Simulation summary

r2SCAN gives Rb2SnTeO6 (space group P-31c, No. 163) an enthalpy of formation of -1.63 eV per atom.
r2SCAN predicts that Mo2CH (space group R-3m, No. 166) has a B_0 of 309 GPa.
PBE gives intermetallic Sr2Sn (space group Pnma, No. 62) a computed smallest direct band-gap energy E_g,dir of 0.21 eV.
r2SCAN predicts that the sodium uranium fluoride Na2UF6 (space group Immm, No. 71) has a rigidity modulus of 25 GPa and a Young's modulus (Y) of 64 GPa.
r2SCAN gives the barium mercury oxide BaHgO2 (space group P63/mmc, No. 194) a ρ of 6.65 g/cm3 and a cohesive energy (E_coh) of 3.79 eV per atom.
r2SCAN gives the strontium gallium nitride SrGa2N2 (space group R-3m, No. 166) a ρ of 5.89 g/cm3, a decomposition energy (negative if stable) of 130 meV per atom and a cohesive energy (E_coh) of 3.99 eV per atom.
PBE gives K2SrCd3 (space group P63/mmc) a mean atomic volume of 38.1 Å3/atom.
r2SCAN+rVV10 predicts that the sodium silver indium telluride NaAgIn2Te4 (space group I-42m, No. 121) has a mean atomic volume of 35.3 Å3/atom.
r2SCAN+rVV10 predicts that the scandium copper antimonide Sc3Cu3Sb4 (space group I-43d, No. 220) has a ρ of 6.84 g/cm3, a decomposition energy (negative if stable) of 42 meV per atom and a cohesive energy (E_coh) of 4.26 eV per atom.
r2SCAN predicts that the sodium rhenium nitride NaReN2 (space group R-3m, No. 166) has a B_0 of 163 GPa.
r2SCAN+U gives the calcium nickel uranium oxide Ca2NiUO6 (space group R3, No. 146) a total magnetic moment per atom of 0.00 μ_B/atom.
r2SCAN gives MgBeO2 (space group Pna21) a ρ of 3.00 g/cm3, a decomposition energy (negative if stable) of 103 meV per atom and a cohesive energy (E_coh) of 5.67 eV per atom.